{"compound": "a-HfO₂ (6.7 OH/nm²)", "system": "Ge atom (bonded to 4 Cl, and to 2 O of the surface) of intact adsorbed GeCl4, coverage 0.84 per nm²", "method": "PBEsol ΔSCF on r2SCAN+rVV10 geometries", "remark": "its lab check passed, but had no case like this; one small patch, and a learned potential made the glass; a 3p hole stands in for the 3d one; at best metastable, as a reacted form is lower", "Ge 3d5/2 binding energy (referenced to the vacuum level of the adsorbate-free surface, calibrated to one measured line) [eV]": 36.29}
{"compound": "amorphous In-Ga-Zn oxide (In:Ga:Zn = 2:1:1)", "system": "O atom (bonded to 3 In; 3.45 Å from the defect) at interstitial H (charge +1; as a hydroxyl; nearest metals Zn at 2.6 Å, In at 2.7 Å, In at 3.0 Å, In at 3.0 Å and In at 3.0 Å)", "method": "LAK on r2SCAN geometries", "remark": "such values missed their lab check; a learned potential made the glass; includes a lasting rearrangement of the glass", "NQCC C_Q for ¹⁷O [MHz]": 4.47}
{"compound": "a single Pt adatom on Cu(110) under 3% of biaxial tension", "method": "transition-state theory on r2SCAN+rVV10", "remark": "not checked against measurements; the adatom is metastable, as it's lower once it enters or rearranges the surface", "Γ_hop per path in the second easiest direction at 25 °C [s⁻¹]": 1.6e-20, "Γ_hop per path in the second easiest direction at 100 °C [s⁻¹]": 4.3e-14, "Γ_hop per path in the second easiest direction at 250 °C [s⁻¹]": 9.2e-07, "Γ_hop per path in the second easiest direction at 400 °C [s⁻¹]": 0.011}
{"compound": "4H-SiC(0001), with one OH on each top Si atom", "system": "ordered monolayer of the silanetriol C6H8O3Si (O-H* + R-Si(OH)3 → O-Si(OH)2R* + H2O, R = phenyl), 4.88 molecules per nm², 2 per cell", "method": "BEEF-vdW on rev-vdW-DF2 geometries", "remark": "not checked against measurements; on the hexagonally stacked one of this polytype's two terraces; the silanes aren't cross-linked", "grafting energy per molecule from the vapour onto the ungrafted surface (favourable when negative) [eV]": 1.11}
{"compound": "amorphous In-Ga-O with In:Ga = 1:1", "system": "O atom (bonded to 2 In and 1 Ga; 3.20 Å from the defect) at an O vacancy holding one H (charge +1; as H on metal; the missing O was bonded to 1 In and 2 Ga; nearest metals Ga at 1.9 Å, Ga at 1.9 Å, In at 2.4 Å, In at 3.4 Å and Ga at 3.5 Å)", "method": "LAK on r2SCAN geometries", "remark": "such values missed their lab check; a learned potential made the glass", "NQCC C_Q for ¹⁷O [MHz]": 5.68}
{"compound": "AlRu", "space_group": "Pm3̄m", "system": "substitutional Be on the Al site (Be_Al)", "method": "optB86b-vdW on r2SCAN geometries", "remark": "not checked against measurements", "Be impurity formation energy, referenced to bulk Be and bulk Al [eV]": 1.37}
{"compound": "amorphous In-Zn-O with In:Zn = 1:5", "system": "O atom (bonded to 2 In and 2 Zn; 3.26 Å from the defect) at an O vacancy (charge 0; the missing O was bonded to 1 In and 3 Zn; nearest metals Zn at 1.5 Å, Zn at 2.0 Å, Zn at 2.4 Å, In at 2.5 Å and Zn at 3.1 Å)", "method": "HSE06 on r2SCAN geometries", "remark": "such values missed their lab check; a learned potential made the glass", "NQCC C_Q for ¹⁷O [MHz]": -2.40}
{"compound": "wurtzite GaN", "space_group": "P63mc", "system": "Sn on Ga's site next to interstitial H, in its lowest form at each charge", "method": "HSE06", "remark": "the pair may not be bound; not checked against measurements", "lowest principal elastic dipole moment at charge +2 and EF = Ev (positive sign: defect expands the lattice) [eV]": 10.8, "intermediate principal double-force moment of the defect (elastic dipole, positive = expansive), charge +2, Fermi level at the top of the valence band [eV]": 13.7, "maximum principal elastic dipole, charge +2, EF − E_VBM = 0 (positive for expansion) [eV]": 17.7}
{"compound": "gas-phase ion-pair formation e⁻ + TiPh(OMe)3 → TiPh(OMe)2⁺ (rearranged) + OCH3⁻ + e⁻", "method": "ωB97M-V//ωB97X-D3(BJ)", "remark": "not checked against measurements", "0 K thermochemical limit for the reaction [eV]": 9.12}
{"compound": "zinc-blende ZnS", "space_group": "F-43m", "system": "interstitial Al", "method": "DD-RSH-CAM", "remark": "the guest may have taken a host atom's site; this charge state isn't settled", "dNN(Al–S) at q = +3 [Å]": 2.21, "dNN(Al–S) at q = +1 [Å]": 2.35}
{"compound": "wurtzite AlN with Sr on 12.5% of the cation sites and Hf on 12.5% of the cation sites", "system": "stress-free, one quasi-random Al36Sr6Hf6N48 cell", "method": "r2SCAN+rVV10", "remark": "this method missed its lab check", "ordinary component of the high-frequency dielectric tensor, E ⊥ c": 4.93, "high-frequency dielectric constant parallel to the c axis": 5.09}
{"compound": "nitrogen–oxygen-vacancy complex in the vicinity of the Ge(001)–GeO₂ interface", "system": "0.4 Å into the amorphous GeO2 from interface 1", "method": "HSE06", "remark": "one site in one model; not checked against measurements", "detachment energy of nitrogen as a free atom, with the charge state staying at +1 [eV]": 4.50, "detachment energy of nitrogen as a free atom, with the charge state staying at 0 [eV]": 3.94, "detachment energy of nitrogen as a free atom, with the charge state staying at -1 [eV]": 4.98, "binding energy Eb with respect to a free N atom (EF at the Ge VBM, Eb > 0 if bound) [eV]": 4.07, "N detachment energy to a free atom (electron chemical potential at Ge midgap, positive if bound) [eV]": 4.30, "BE relative to gas-phase atomic N (EC − EF = 0 in Ge, positive = favorable binding) [eV]": 4.64}
{"compound": "Ag at the Σ5 (310)[001] symmetric tilt grain boundary of Ir (fcc)", "system": "substituting for Ir, 4.28 solute atoms per nm²", "method": "PBEsol + Landauer transport", "remark": "the same calculation in r2SCAN missed its lab check on pure metals' clean boundaries; the solute changed the boundary's structure; may not be converged", "solute-induced increase in specific grain boundary resistance [fΩ m²]": 0.018, "RA product [fΩ m²]": 0.802, "average electron reflection coefficient [%]": 62.3, "Landauer G/A [×10¹⁵ S/m²]": 0.7760}
{"compound": "organosilicate glass (SiCOH) with one methyl group to each Si (modelled as Si22C22O33H66)", "system": "one NO molecule, at one cell's bottleneck, centred 1.91 Å from the nearest atom of the undisturbed glass, closest contact O to H 2.50 Å", "method": "r2SCAN on r2SCAN+rVV10 geometries", "remark": "not checked against measurements; the glass is a bond-switching model; the search can miss sites where the gas takes an electron or reacts; the top is approximate, as no saddle converged", "activation energy of permeability (peak of the lowest-barrier path across the glass, gas-phase reference) [eV]": 0.17, "energy barrier for diffusion along the easiest path through the glass (highest point minus lowest-energy site) [eV]": 0.26}
{"compound": "amorphous In-Ga-Zn oxide (In:Ga:Zn = 1:4:1)", "system": "O atom (bonded to 3 In; 2.38 Å from the defect) at interstitial H (charge -1; as a hydroxyl; nearest metals Ga at 2.4 Å, In at 2.7 Å, Ga at 3.0 Å, Ga at 3.3 Å and Ga at 3.4 Å)", "method": "HSE06 on r2SCAN geometries", "remark": "such values missed their lab check; a learned potential made the glass; metals trap two of the electrons, and in HSE06 such forms are almost never as stable as charge +1; includes a lasting rearrangement of the glass", "NQCC C_Q for ¹⁷O [MHz]": 5.17}
{"compound": "a-In–Ga–Zn–O with cation ratio In:Ga:Zn = 1:2:1", "system": "O atom (bonded to 1 In, 2 Ga and 1 Zn at 1.94 to 2.10 Å) (the lower in coupling of 2 such), defect-free, quenched sample 8", "method": "LAK on r2SCAN geometries", "remark": "such values missed their lab check; a learned potential made the glass", "NQCC C_Q for ¹⁷O [MHz]": -2.27}
{"compound": "intermediate of the gas-phase ligand exchange Sc(Me-amd)Cp2 + AlCl3 → ScCp2Cl + Al(Me-amd)Cl2", "system": "singlet, with both the old and the new bonds; Me-amd: N,N'-dimethylacetamidinate", "method": "ωB97M-V//ωB97X-D3(BJ)", "remark": "not checked against measurements", "enthalpy change from the free reactants at 298 K [kJ mol⁻¹]": -181.9}
{"compound": "m-O₂Zr", "system": "substitutional Ir on the Zr site (Ir_Zr), charge 0, spin 1/2, about C1 symmetry, nucleus: Zr with 7 O at 2.06 to 2.32 Å, 3.36 Å from the atom with the most spin", "method": "r2SCAN on HSE06 geometries", "site spin magnetisation (Voronoi-cell integration) [electrons]": 0.001}
{"compound": "amorphous HfO2 on amorphous In3GaZn2O8", "system": "O atom (bonded to 1 Ga at 1.87 Å and 2 In at 2.07 to 2.22 Å; 3.4 Å from the defect's centre; 3.1 Å into the amorphous In3GaZn2O8 from the interface) at an O vacancy with added 2 H (charge +2; 1.3 Å into the amorphous In3GaZn2O8 from the interface) in a stack", "method": "PBEsol ΔSCF on HSE06 geometries", "remark": "atoms' shifts narrowly missed their lab check; one small model of the interface", "change in the same atom's O 1s binding energy on introducing the defect [eV]": 0.35, "O 1s initial-state shift referenced to the same atom without the defect [eV]": 0.44, "contribution of final-state screening to the oxygen 1s XPS shift compared with the same atom without the defect [eV]": -0.09}
{"compound": "a-Al₂O₃ (7.2 OH/nm²)", "system": "surface Al atom (bonded to 5 O, and to O of the adsorbate; 1.8 Å below the adsorbate-free surface's top heavy atom) beside intact adsorbed 2,2,6,6-tetramethyl-3,5-heptanedione (enol), coverage 0.45 per nm²", "method": "PBEsol ΔSCF on r2SCAN+rVV10 geometries", "remark": "its lab check passed, but had no case like this; one small patch, and a learned potential made the glass; the surface is metastable, as it has a lower form", "Al 2p3/2 relative binding energy (substrate line set to zero) [eV]": 0.82}
{"compound": "the gas-phase silylation Co(acac)2 + Si2H6 → Co(SiH3)(acac) + SiH3OC(CH3)(CHC(CH3)(O))", "system": "acac: acetylacetonate", "method": "PBE0-D3(BJ)//ωB97X-D3(BJ)", "remark": "not checked against measurements", "heat of reaction ΔH at 298 K [kJ mol⁻¹]": 137.1}
{"compound": "reaction Ru(CH2CHCHCH2)(PhEt)* → Ru(cyclo[C(CHCH3)CHCHCHCHCH])(CH2CHCHCH2)* + H* on Ru(0001) precovered with 5.0 O per nm²", "system": "1.59 nm² cell, PhEt: ethylbenzene", "method": "harmonic transition-state theory on rev-vdW-DF2", "remark": "this method missed its lab check on clean surfaces' barriers; a pose with a barely broken bond is lower; an adsorbed state may be short-lived; may be too fast, as any rise to the separated fragments isn't counted", "log10 of the forward rate coefficient in s⁻¹ at 200 °C": 10.2, "log10 of the forward rate coefficient in s⁻¹ at 300 °C": 10.8, "log10 of the forward rate coefficient in s⁻¹ at 400 °C": 11.2}
{"compound": "diffusion of the pair of substitutional S and a vacancy on Cu sites along the Σ5 (310)[001] symmetric tilt grain boundary in θ-CuAl2", "method": "RPBE", "remark": "not checked against measurements; the defect's lowest form includes an antisite, and might come apart; a lower path may exist", "migration barrier along [001] [eV]": 1.25}
{"compound": "aqueous-phase Si-O bond-breaking reaction between the HF₂⁻ anion and Si(OH)F₂-OH", "system": "3 further explicit waters, etchant at 1 mol/L, associative path", "method": "LC-ωPBE-D3(BJ)/SMD//B3LYP-D4", "remark": "this method missed its lab check", "free energy of the third transition state (Si-O bond breaking) with respect to the isolated reactants at 25 °C [kJ mol⁻¹]": 30.1, "ΔG of the product complex vs. separated reactants (25 °C) [kJ mol⁻¹]": -14.9}
{"compound": "amorphous Ga-Zn-O with Ga:Zn = 5:1", "system": "O atom (neighbours Ga at 1.89 Å (which has 4 O), Ga at 1.93 Å (4 O), Ga at 1.94 Å (4 O); 2.22 Å from the defect) at an O vacancy (charge +2; the missing O was bonded to 3 Ga; nearest metals Ga at 2.2 Å, Ga at 2.3 Å, Ga at 2.4 Å, Ga at 2.9 Å and Ga at 3.3 Å)", "method": "LAK on r2SCAN geometries", "remark": "such values missed their lab check; a learned potential made the glass", "NQCC C_Q for ¹⁷O [MHz]": 6.81, "ηQ": 0.20}
{"compound": "the first intermediate in the aqueous cleavage of the Si-N bond of Si(CH3)(NH2)2-NHSiH3 (a cluster model of SiCN) by two HF", "system": "3 further explicit waters, etchant at 1 mol/L, its parts already together, associative path; at this point: adduct", "method": "B3LYP-D4/C-PCM", "Si–N(leaving group) distance [Å]": 1.763, "Si–F distance to the incoming group [Å]": 1.734, "entering group–reaction centre–leaving group bond angle [degrees]": 90}
{"compound": "ferroelectric Pca21-phase HfO₂ with uncompensated V_O (3.12% of O sites)", "system": "(111) film at 0% biaxial strain, Hf32O62 cell, uniform polarization reversal with the polar and spacer layers swapping roles", "method": "r2SCAN+rVV10", "remark": "another path to the same state is lower", "V/N_cation at the transition state [Å3]": 34.55, "theoretical energy gap (at the transition state) [eV]": 1.76}
{"compound": "HfSiO4", "space_group": "I41/amd", "system": "Si on Hf's site next to Ti on Hf's site, charge +1, spin 1/2, about C1 symmetry, nucleus: Ti with 7 O at 1.88 to 2.17 Å, part of the defect, 5.41 Å from the atom with the most spin", "method": "HSE06", "site spin magnetisation (Voronoi-cell integration) [electrons]": -0.001}
{"compound": "gaseous GeH2(OMe)2", "system": "name: dimethoxygermane", "method": "G0W0@ωB97X-D3(BJ)//ωB97X-D3(BJ)", "remark": "not checked against measurements", "vertical ionization energy from occupied level 11 (counted from the HOMO, degenerate levels as one) [eV]": 22.3, "vertical ionization energy from occupied level 12 (counted from the HOMO, degenerate levels as one) [eV]": 30.7}
{"compound": "free-standing α-Al₂O₃(0001) thin film (corundum, R3̄c, 7 cation layers)", "system": "indexed on a 4.8 × 4.8 × 13.0 Å cell, 2×2 cell, bare, doped with 2 Ca for Al and 1 O vacancy per 78 Å² cell, dopants in the second cation layer", "method": "LDA on r2SCAN+rVV10 geometries", "remark": "the same calculation in r2SCAN+rVV10 missed its lab check; includes a lasting rearrangement of the host with the dopants in the middle", "segregation energy of calcium relative to the middle of the film, negative if favourable [eV per Ca]": -0.559}
{"compound": "amorphous In-Zn-O with In:Zn = 1:1", "system": "O atom (bonded to 3 In; 3.10 Å from the defect) at an O vacancy holding one H (charge -1; as H on metal; the missing O was bonded to 1 In and 3 Zn; nearest metals Zn at 2.2 Å, Zn at 2.2 Å, Zn at 2.2 Å, In at 2.3 Å and Zn at 2.7 Å)", "method": "LAK on r2SCAN geometries", "remark": "such values missed their lab check; a learned potential made the glass; it may ionize in a larger cell; metals trap two of the electrons, and in HSE06 such forms are almost never as stable as charge +1", "NQCC C_Q for ¹⁷O [MHz]": 2.16}
{"compound": "monolayer WS₂ capped with amorphous HfO₂", "system": "O vacancy (charge +1; spin moment 1 μB; 3.2 Å into the amorphous HfO2 from the interface; nearest its centre are Hf at 1.9 Å, Hf at 2.0 Å and O at 2.4 Å) in a stack", "method": "PBEsol on HSE06+D3(BJ) geometries", "remark": "atoms' shifts narrowly missed their lab check; one small model of the interface", "defect-induced Hf 4f BE shift in the initial-state approximation (one atom, 1.9 Å from the defect center) [eV]": 0.48, "defect-induced Hf 4f BE shift in the initial-state approximation (one atom, 2.0 Å from the defect center) [eV]": 0.49, "defect-induced O 1s core-level binding energy shift (initial-state approximation, mean of 2 atoms at 2.4 Å from the defect centre) [eV]": 0.51, "defect-induced O 1s BE shift in the initial-state approximation (one atom, 2.5 Å from the defect center) [eV]": 0.36, "defect-induced Hf 4f BE shift in the initial-state approximation (one atom, 2.6 Å from the defect center) [eV]": 0.07, "defect-induced O 1s core-level binding energy shift (initial-state approximation, mean of 3 atoms at 2.8 Å from the defect centre) [eV]": 0.27}